Q: What does PBEsol+D3(BJ) give for AlAu8 (I4/mmm) (remark: doubtful)?
A: The electronic DOS in a window of about ±0.2 eV centered on the Fermi energy is 0.335 states/eV per atom.

Q: What does DFT-r2SCAN give for NiAs-type ScTe (P63/mmc) (+1.5% uniaxial strain along [11-20])?
A: The electronic DOS in a window of about ±0.2 eV centered on the Fermi energy is 0.787 states/eV per atom.

Task: estimate the vdW-DF-cx result for GaInCu2 (P4/mmm) (at the lattice parameters of Ir2InGa).
Answer: electronic DOS in a window of about ±0.2 eV centered on the Fermi energy 0.333 states/eV per atom and ⟨v_F⟩ 10.40 10⁵ m/s

Task: estimate the DFT-HSE06 result for HfAuCu (P4/nmm).
Answer: electronic DOS in a window of about ±0.2 eV centered on the Fermi energy 0.297 states/eV per atom

Q: What does vdW-DF-C09 give for ZnFe2MnN (P4/mmm) (+1% isotropic strain within the (110) plane)?
A: The electronic DOS in a window of about ±0.2 eV centered on the Fermi energy is 1.084 states/eV per atom, the spin polarization ratio near the Fermi energy is -33.56 % and the highest spin moment of any atom is 2.825 μ_B.

Q: What does HSE12s give for CuPd2Hf (P4/mmm)?
A: The electronic DOS in a window of about ±0.2 eV centered on the Fermi energy is 0.573 states/eV per atom and the ⟨v_F⟩ is 4.195 10⁵ m/s.

Task: estimate the DFT-r2SCAN result for NbHf3CN2 (I4mm).
Answer: electronic DOS in a window of about ±0.2 eV centered on the Fermi energy 0.363 states/eV per atom

Q: What does r²SCAN+SOC give for Cu3MgPd2 (P4/mmm)?
A: The electronic DOS in a window of about ±0.2 eV centered on the Fermi energy is 0.312 states/eV per atom.

Task: estimate the r²SCAN+D3(BJ) result for ZrYO2 (P4/mmm).
Answer: electronic DOS in a window of about ±0.2 eV centered on the Fermi energy 0.420 states/eV per atom, ⟨v_F⟩ 6.390 10⁵ m/s, orientationally averaged unscreened plasma frequency 7.169 eV, in-plane Drude plasma frequency 7.587 eV, Drude plasma energy ħω_p along the c axis 6.250 eV and product of resistivity and electron mean free path, averaged over directions 7.947 10⁻¹⁶ Ω m²

Task: estimate the HSE12+SOC result for Zn2Pt (I4/mmm) (at the lattice parameters of PtAu2).
Answer: electronic DOS in a window of about ±0.2 eV centered on the Fermi energy 0.281 states/eV per atom

Q: What does HISS give for Mo2W (P-1) (+1.5% isotropic strain within the (010) plane)?
A: The electronic DOS in a window of about ±0.2 eV centered on the Fermi energy is 0.347 states/eV per atom, the elastic strain energy is 12.15 meV atom⁻¹ and the mean in-plane normal stress in the tension-positive convention is 8.223 GPa.

Q: What does DFT (LDA) give for CuRuBa2N (P4/mmm)?
A: The electronic DOS in a window of about ±0.2 eV centered on the Fermi energy is 0.383 states/eV per atom.